{"compound": "Cu3GeH", "space_group": "No. 221", "method": "G₀W₀@r2SCAN", "G0W0 electron lifetime at 2 eV [fs]": 13.8, "single-shot GW inelastic MFP of excited electrons at 2 eV [nm]": 13.0, "single-shot GW inelastic MFP of excited electrons at 5 eV [nm]": 3.5, "G0W0 quasiparticle lifetime of holes 2 eV below the Fermi level [fs]": 14.7, "hot-hole inelastic mean free path λh at 2 eV from one-shot GW [nm]": 6.2}
{"compound": "Al4Zn", "space_group": "No. 166", "method": "G₀W₀@r2SCAN", "G0W0 electron lifetime at 2 eV [fs]": 16.1, "single-shot GW inelastic MFP of excited electrons at 2 eV [nm]": 23.0, "single-shot GW inelastic MFP of excited electrons at 5 eV [nm]": 4.5, "G0W0 quasiparticle lifetime of holes 2 eV below the Fermi level [fs]": 11.3, "hot-hole inelastic mean free path λh at 2 eV from one-shot GW [nm]": 15.1}